Calculated properties

r2SCAN+U on a learned potential's paths run on Fe(SO4)F (space group C2/c), F migration by the interstitial mechanism, charge: -1, path: the easiest that leads in all three directions finished: migration barrier in all three directions = 0.43 eV